Calculated properties

DFT-LDA run on AgZn2AlS4 [I-42m] finished: calculated energy gap = 1.99 eV
WC run on LaPtSn [P6̄m2], biaxial ε_∥ = -1.2%, (112̄0) plane finished: density of states N(E) averaged over approximately E_F ± 0.2 eV = 0.525 states/eV per atom, mean Fermi velocity ⟨v_F⟩ = 4.294 10⁵ m/s
DFT (PBEsol) run on Sr₃BAsO₃ [P6₃/mmc] finished: atomic volume = 19.2 Å^3/atom
DFT (PBEsol) run on CdZnSeTe [P3m1] (remark: without LO-TO splitting) finished: highest Γ-point phonon frequency = 219 cm⁻¹
r2SCAN meta-GGA run on Hf₂MoIn [P4/mmm] finished: intrinsic resistivity at 300 K = 31.0 μΩ·cm
HSE06 hybrid DFT run on ZrInAl₂ [P4/mmm] finished: formation energy per atom = -0.38 eV per atom
HSEsol run on Ti₃AlC [Pm3̄m], uniaxial ε_[110] = +2.25%, ε_⊥ = 0 (remark: without LO-TO splitting) finished: highest Γ-point phonon frequency = 733 cm⁻¹
DFT (PBEsol) run on Ni₃Sn [I4/mmm] finished: minimum optical phonon frequency ω_min at the Γ point (imaginary modes negative) = 160.8 cm⁻¹
r2SCAN meta-GGA run on Au2InAlSe4 [I-4], on the lattice of Ag2InAlSe4 finished: average nearest-neighbor distance = 2.502 Å, mean distance between the gold site and the 4 closest atoms = 2.637 Å
r2SCAN meta-GGA run on Ga₂SnTe₄ [C2/m], at the lattice parameters of Ga₂GeTe₄ (remark: doubtful: this method may have relaxed the cell to another structure than the given one) finished: minimum optical phonon frequency ω_min at the Γ point (imaginary modes negative) = 28.15 cm⁻¹
PET-OMat-S+D3(BJ) (machine-learned potential) run on ordered Mg₀.₈Zn₀.₂O [I4/mmm], biaxial ε_∥ = +1.2%, (001) plane finished: energy relative to the unstrained structure = 2.581 meV atom⁻¹, average in-plane stress (tensile positive) = 3.527 GPa
MS1 run on TiMo₂Al [F4̄3m] finished: density of states N(E) averaged over approximately E_F ± 0.2 eV = 1.017 states/eV per atom, mean Fermi velocity ⟨v_F⟩ = 2.541 10⁵ m/s
WC run on SrCaNI [R3m], at the lattice parameters of SrCaNBr finished: calculated E_g (direct) = 1.911 eV
r2SCAN meta-GGA run on GeSi₈C [R3m] finished: a = 3.728 Å, c lattice constant = 45.93 Å, ρ = 2.787 g/cc, average nearest-neighbor distance = 2.225 Å
r2SCAN meta-GGA run on Sr2La2NaLiS2Se4 [Amm2] finished: m_e* = 0.58 m0
PET-OMat-S (machine-learned potential) run on HfRh₂Zn [I4/mmm], at the lattice parameters of TaRh₂Zn (remark: without LO-TO splitting) finished: highest Γ-point phonon frequency = 197 cm⁻¹